Computed values

monoclinic NiPt$_{2}$Co [P2/m], under biaxial strain of +2.4% in the (001) plane
functional: PBEsol
cell volume per atom: 13.5 Å3/atom

TeSePtS6 [Cm]
functional: HSE06+D3(BJ)
cell volume per atom: 21.1 Å3/atom

monoclinic SnC$_{2}$O$_{4}$ [C2/c]
functional: rVV10
cell volume per atom: 13.5 Å3/atom

Mg3Zn2Te5 [I-4m2]
functional: PBEsol
cell volume per atom: 31.1 Å3/atom

tetragonal PbLiNaGeS$_{4}$ [I-4]
functional: PBEsol
cell volume per atom: 21.5 Å3/atom

orthorhombic Au$_{5}$Cr [Cmmm]
functional: r2SCAN
cell volume per atom: 17.2 Å3/atom

monoclinic Pt$_{2}$La$_{2}$SbAs [C2/m]
functional: HSE06
cell volume per atom: 23.8 Å3/atom

tetragonal HgLiRbSe$_{2}$ [I-4m2]
functional: PET-OMAD-S (machine-learned potential)
cell volume per atom: 26.0 Å3/atom

rhombohedral Al$_{5}$N$_{2}$P$_{3}$ [R3m]
functional: PET-OMat-S (machine-learned potential)
cell volume per atom: 16.4 Å3/atom

monoclinic Zr$_{2}$SSe$_{2}$Te [Pm], uniaxial strain ∥ [001]: +2.4%
functional: BEEF-vdW
cell volume per atom: 29.0 Å3/atom

orthorhombic AlGa$_{3}$NSb$_{3}$ [Pmm2]
functional: HSE06
cell volume per atom: 23.6 Å3/atom

Sr4ZnTl [P4/mmm]
functional: r2SCAN
cell volume per atom: 39.0 Å3/atom

cubic AgPdYMg [F-43m]
functional: PBEsol
cell volume per atom: 19.5 Å3/atom

rhombohedral Al$_{7}$P$_{2}$As$_{3}$Sb$_{2}$ [R3m]
functional: GFN1-xTB (tight binding)
cell volume per atom: 22.4 Å3/atom

monoclinic ordered Sn$_{0.5}$Ge$_{0.5}$Se$_{2}$ [C2]
functional: WC
cell volume per atom: 29.3 Å3/atom

GeSiC2 [P-4m2], +1.2% biaxial strain in the (001) plane
functional: GFN1-xTB (tight binding)
cell volume per atom: 11.9 Å3/atom

tetragonal In$_{2}$AuTi [P4/mmm]
functional: r2SCAN+SOC
cell volume per atom: 19.0 Å3/atom

tetragonal ZnCdHg$_{2}$Te$_{4}$ [I-4]
functional: PET-OMAD-S (machine-learned potential)
cell volume per atom: 32.7 Å3/atom

cubic InIr$_{4}$Y [F-43m]
functional: r2SCAN+rVV10
cell volume per atom: 17.2 Å3/atom

tetragonal Zr$_{2}$As [P4/nmm]
functional: r2SCAN+rVV10
cell volume per atom: 19.7 Å3/atom

rhombohedral AlTlPAs [R3m]
functional: PET-OMAD-S (machine-learned potential)
cell volume per atom: 24.9 Å3/atom

Cd3SeSTe [C2221]
functional: Stillinger-Weber (force field)
cell volume per atom: 28.6 Å3/atom

tetragonal SrTe$_{3}$ [P4/mbm]
functional: WC
cell volume per atom: 31.1 Å3/atom

monoclinic AuPO$_{4}$ [C2/c]
functional: r2SCAN
cell volume per atom: 14.1 Å3/atom

cubic SnAg$_{7}$ [Fm-3m]
functional: PBEsol
cell volume per atom: 17.3 Å3/atom

monoclinic Cu$_{2}$GaYTe$_{4}$ [P2/m]
functional: PET-OMat-S (machine-learned potential)
cell volume per atom: 27.4 Å3/atom

hexagonal SnTi$_{2}$N [P6$_{3}$/mmc]
functional: LDA
cell volume per atom: 13.8 Å3/atom

rhombohedral GaCdAsS [R3m], under biaxial strain of -2% in the (0001) plane
functional: PET-OMAD-S+D3(BJ) (machine-learned potential)
cell volume per atom: 22.3 Å3/atom

rhombohedral PtBa$_{2}$Si [R3m]
functional: PBEsol
cell volume per atom: 35.5 Å3/atom

monoclinic CsSiH$_{2}$ [C2]
functional: PET-OMAD-S (machine-learned potential)
cell volume per atom: 26.0 Å3/atom

trigonal Sn$_{2}$ZrS$_{3}$Se$_{3}$ [P3m1]
functional: r2SCAN+D3(BJ)
cell volume per atom: 24.6 Å3/atom

tetragonal PtBa$_{3}$O$_{4}$ [I4/mmm], under biaxial strain of +1% in the (001) plane
functional: PBEsol
cell volume per atom: 17.9 Å3/atom